* Hg2Ge2PAs3 (No. 5): MACE-MPA-0 (machine-learned potential) energy of formation 0.05 eV per atom
* Sr2Zn2HgAl (No. 187): PET-MAD-S 1.6 (machine-learned potential) energy of formation -0.32 eV per atom
* Mg2HgZnS4 (R3m): PBEsol energy of formation -0.95 eV per atom
* CoCuAl (No. 11): TM (remark: doubtful: it includes the strain energy of another functional's geometry) energy of formation -0.14 eV per atom